DFT results

At the r2SCAN+rVV10 level, Ag1 Ca1 Cl5 K2 in Cmc21 shows an energy separation between the two highest valence bands of 0.01 eV.

According to r2SCAN+rVV10, As1 In1 Te3 in P21/m has a mean In Bader volume of 19.7 Å3, a mean As Bader volume of 21.1 Å3 and a mean Te Bader volume of 36.5 Å3.

According to r²SCAN, In1 Ru1 Y3 in Fmmm has an incompressibility of 64 GPa.

At the r2SCAN+rVV10 level, Ba1 Bi1 Pt1 in P-6m2 shows an ε_2^inter(0.5 eV) of 4.4, an ε_2^inter(0.75 eV) of 3.3, an ε_2^inter(1 eV) of 4.7, an ε_2^inter(1.25 eV) of 15, an ε_2^inter(1.5 eV) of 23 and an ε_2^inter(2 eV) of 7.9.